Hf₄GeC₂S in P-6m2, hexagonal, neutral interstitial C, 32-atom simulation cell by HSE06 hybrid DFT → density of states within about 0.4 eV of the Fermi level 0.211 states/eV per atom
HfNbTi₃C₅ in I4mm, tetragonal, Zr on the Hf site, 1-in-5 replacement by r2SCAN meta-GGA → density of states within about 0.4 eV of the Fermi level 0.211 states/eV per atom
ZrCuGe in I4/mmm, tetragonal, In on the Ge site, 1-in-10 replacement by r2SCAN meta-GGA → density of states within about 0.4 eV of the Fermi level 0.361 states/eV per atom
MnFe₂Ni₂ in R-3m, rhombohedral by r²SCAN+rVV10 → density of states within about 0.4 eV of the Fermi level 0.744 states/eV per atom, spin polarisation near the Fermi level -59.99 %, largest spin moment on one atom 3.638 μB
Ge5Si2C in Cmm2 by r2SCAN meta-GGA (remark: doubtful) → density of states within about 0.4 eV of the Fermi level 0.064 states/eV per atom
Ag₂CuSiS₄ in I-4, tetragonal, neutral Cu-on-Si antisite defect, 32-atom simulation cell by DFT-LDA (remark: doubtful: the average over energy may be far from the value at the Fermi level itself, and can even change the other way) → density of states within about 0.4 eV of the Fermi level 0.575 states/eV per atom
Ti₈C₅ in R-3m, rhombohedral, Cl on the C site (site 2 of 3), with 20% chlorine by optB88-vdW → density of states within about 0.4 eV of the Fermi level 0.556 states/eV per atom
AlB2-type MgB₂ in P6/mmm, hexagonal, Lu on the Mg site, 1-in-24 replacement by optB86b-vdW → density of states within about 0.4 eV of the Fermi level 0.221 states/eV per atom
TiSn3NbS10 in P3m1, neutral S-on-Sn antisite (site 1 of 3), 45-atom cell by HSEsol → density of states within about 0.4 eV of the Fermi level 0.171 states/eV per atom
Y₂Ni₄ZnAs₃ in P-4m2, tetragonal, neutral interstitial Ni, 30-atom simulation cell by DFT (PBEsol) → density of states within about 0.4 eV of the Fermi level 0.523 states/eV per atom
Pd6Ge2As in P31m, Pb substituting for Ge, 1 in 12 by r²SCAN+rVV10 → density of states within about 0.4 eV of the Fermi level 0.257 states/eV per atom
Mn₂PdNi₉ in P4/mmm, tetragonal, Fe on the Mn site, with 12.5% iron by DFT (PBEsol) → density of states within about 0.4 eV of the Fermi level 1.297 states/eV per atom, spin polarisation near the Fermi level -15.75 %, net spin moment of the cell 45.95 μB, largest spin moment on one atom 3.104 μB
LaCo4B in P6/mmm, Ca substituting for La (20-fold site), 1 in 6 by r²SCAN+rVV10 → density of states within about 0.4 eV of the Fermi level 0.811 states/eV per atom, spin polarisation near the Fermi level -54.45 %, net spin moment of the cell 25.71 μB, largest spin moment on one atom 1.960 μB
Ag2SnSb in P21/m, neutral H interstitial, 32-atom cell by DFT-LDA → density of states within about 0.4 eV of the Fermi level 0.362 states/eV per atom
CaPt3B in P-6m2 by mTASK → density of states within about 0.4 eV of the Fermi level 0.176 states/eV per atom
Y2Cu4AlGe3 in C222, Zn substituting for Ge (5-fold site), 1 in 9 by DFT (PBEsol) → density of states within about 0.4 eV of the Fermi level 0.337 states/eV per atom
Sb₄AsTe₇ in P-3m1, trigonal, P on the As site, 1-in-4 replacement by HISS → density of states within about 0.4 eV of the Fermi level 0.334 states/eV per atom
InAl2NAs2 in Cm, O substituting for N, 1 in 6 by HSE06 hybrid DFT → density of states within about 0.4 eV of the Fermi level 0.089 states/eV per atom
TiMoSi in Pnma, orthorhombic, neutral Mo-on-Si antisite defect, 24-atom simulation cell by DFT (PBEsol) → density of states within about 0.4 eV of the Fermi level 0.639 states/eV per atom
Ba2AgGa4Ge3 in P-4m2 by HSE06 hybrid DFT → density of states within about 0.4 eV of the Fermi level 0.288 states/eV per atom
Pt₆Cu₅Al in C2/m, monoclinic, Co on the Cu site (site 3 of 3), 1-in-15 replacement by DFT (PBEsol) → density of states within about 0.4 eV of the Fermi level 0.670 states/eV per atom, spin polarisation near the Fermi level -12.85 %, net spin moment of the cell 2.709 μB, largest spin moment on one atom 1.876 μB
RuCoCu₂ in P4/mmm, tetragonal by HSE06 hybrid DFT → density of states within about 0.4 eV of the Fermi level 0.449 states/eV per atom, spin polarisation near the Fermi level 3.36 %, largest spin moment on one atom 2.265 μB
V4AuAlC2 in P-6m2, neutral C vacancy, 32-atom cell by r²SCAN+SOC → density of states within about 0.4 eV of the Fermi level 0.644 states/eV per atom
Sr₂IrNi in R3m, rhombohedral, neutral missing Sr atom (site 2 of 2), 28-atom simulation cell by BEEF-vdW → density of states within about 0.4 eV of the Fermi level 1.180 states/eV per atom, spin polarisation near the Fermi level -13.42 %, net spin moment of the cell 2.166 μB, largest spin moment on one atom 0.226 μB
Ag₃Cu₂ in R-3m, rhombohedral, Mg on the Ag site (next to 12 Ag), 1-in-21 replacement by r2SCAN meta-GGA → density of states within about 0.4 eV of the Fermi level 0.282 states/eV per atom
MoSi2-type Au₂Al by DFT-LDA → density of states within about 0.4 eV of the Fermi level 0.244 states/eV per atom
ZrPd₂Au in I4/mmm, tetragonal, Ag on the Pd site, 1-in-16 replacement by r²SCAN+SOC → density of states within about 0.4 eV of the Fermi level 0.342 states/eV per atom
Y₃Au₂Ga in P4/mmm, tetragonal by HSE06 hybrid DFT → density of states within about 0.4 eV of the Fermi level 0.453 states/eV per atom
Zr2Si in I4/mcm, Mn substituting for Zr, 1 in 16 by HSE06 hybrid DFT → density of states within about 0.4 eV of the Fermi level 0.420 states/eV per atom, spin polarisation near the Fermi level 12.61 %, net spin moment of the cell 2.022 μB, largest spin moment on one atom 4.052 μB
SrCa₂MgAu₄ in R-3m, rhombohedral, In on the Mg site, 1-in-4 replacement by HSE06 hybrid DFT → density of states within about 0.4 eV of the Fermi level 0.415 states/eV per atom
Pd₃In₇ in Im-3m, cubic, Bi on the Pd site, 1-in-12 replacement by HSE06 hybrid DFT → density of states within about 0.4 eV of the Fermi level 0.247 states/eV per atom
Sr₂RuCoSi₂ in P-4m2, tetragonal, neutral missing Sr atom, 24-atom simulation cell by r2SCAN meta-GGA → density of states within about 0.4 eV of the Fermi level 0.506 states/eV per atom